Simulation summary

r2SCAN meta-GGA gives PdAu4SnAs2 (Immm) (remark: doubtful: the cell and its end members may not have kept one structure) an enthalpy of mixing ΔH_mix from the Immm end members Au5SnAs2 and Pd5SnAs2 of -3.971 meV per atom.